DFT results

According to DFT-r2SCAN, monoclinic YSbO4 [No. 14] (remark: elastically unstable) has a density ρ of 6.09 g/cc.
At the DFT-r2SCAN level, hexagonal Sc6RuP2 [No. 189] shows a density ρ of 4.14 g/cc.
According to r²SCAN+rVV10, Sr2Cu2Al [R-3m] (remark: elastically unstable) has a density ρ of 3.81 g/cc.
At the r²SCAN+rVV10 level, triclinic PdC6N4H8Cl2 [No. 2] shows a density ρ of 2.28 g/cc.
According to DFT-r2SCAN, cubic Co3Al [No. 225] has a density ρ of 7.48 g/cc.
According to DFT-r2SCAN, monoclinic NaZnHf2F11 [No. 12] has a density ρ of 5.17 g/cc.
At the DFT-r2SCAN level, monoclinic Ag6TeSe2 [No. 15] shows a density ρ of 7.82 g/cc.
At the r²SCAN+rVV10 level, C6H10N8S2 [C2/c] shows a density ρ of 1.63 g/cc.
According to r²SCAN+rVV10, orthorhombic AlNbCl8 [No. 63] has a density ρ of 2.52 g/cc.
According to DFT-r2SCAN, tetragonal ordered Hf0.5Zr0.5Au2 [No. 123] (remark: elastically unstable) has a density ρ of 15.8 g/cc.
According to DFT-r2SCAN, BaCN2 [R-3m] has a density ρ of 3.60 g/cc. Experimentally, BaCN2 (orthorhombic, Pn21a or Pnma) has a density of 3.11 g/cm³ (single crystal, X-ray density, X-ray diffraction).
At the DFT-r2SCAN level, K3PdH3 [P42/mnm] shows a density ρ of 2.54 g/cc.
At the r²SCAN+U+rVV10 level, orthorhombic ZnNi2O3(O2) [No. 59] shows a density ρ of 3.96 g/cc.
According to DFT-r2SCAN, monoclinic Ba8MgAu2 [No. 12] (remark: elastically unstable) has a density ρ of 4.89 g/cc.
According to r²SCAN+rVV10, orthorhombic GeS [No. 44] (remark: elastically unstable) has a density ρ of 3.64 g/cc. Measurements on GeS (amorphous) find a density of 3.31 g/cm³.
At the DFT-r2SCAN level, orthorhombic KTl2F7 [No. 65] shows a density ρ of 5.85 g/cc.
According to r²SCAN+rVV10, triclinic C20H40Cl2CoN8O6 [No. 2] has a density ρ of 1.47 g/cc.
At the r²SCAN+U level, high-pressure orthorhombic WO2 shows a density ρ of 10.94 g/cc. Experiment gives WO2 (monoclinic, P21/c) a density of 10.82 g/cm³ (X-ray density).
According to r²SCAN+rVV10, Ba2TiAs3 [Cmcm] has a density ρ of 5.36 g/cc.
At the r²SCAN+U level, triclinic YbVO3 [No. 2] shows a density ρ of 8.25 g/cc.
According to r²SCAN+rVV10, orthorhombic CuC5O2N2H3Br [No. 26] has a density ρ of 2.64 g/cc.
At the DFT-r2SCAN level, Ce3PdIn11 [P4/mmm] shows a density ρ of 7.88 g/cc.
According to r²SCAN+U, triclinic CrV3Sb2(PO4)6 [No. 1] has a density ρ of 3.61 g/cc.
At the DFT-r2SCAN level, cubic Cu [No. 229] (remark: elastically unstable) shows a density ρ of 9.19 g/cc. When Cu (phase not stated) is measured, the density is 8.96 g/cm³ (cubic).
At the DFT-r2SCAN level, orthorhombic La2Cu2O5 [No. 46] shows a density ρ of 6.81 g/cc.
According to DFT-r2SCAN, rhombohedral ScHf2Rh4Zn [No. 166] (remark: elastically unstable) has a density ρ of 11.4 g/cc.
According to DFT-r2SCAN, rhombohedral AuTaF6 [No. 148] (remark: elastically unstable) has a density ρ of 6.26 g/cc.
At the DFT-r2SCAN level, cubic Ni2AuIn [No. 225] shows a density ρ of 12.4 g/cc.
At the DFT-r2SCAN level, Fe8Al [I4/mmm] shows a density ρ of 7.32 g/cc.
At the r²SCAN+U level, tetragonal BaYCuCoO5 [No. 99] shows a density ρ of 6.25 g/cc.
At the DFT-r2SCAN level, orthorhombic ScRhO3 [No. 62] shows a density ρ of 6.27 g/cc.
At the DFT-r2SCAN level, LaCuSi3 [Cmmm] shows a density ρ of 5.15 g/cc.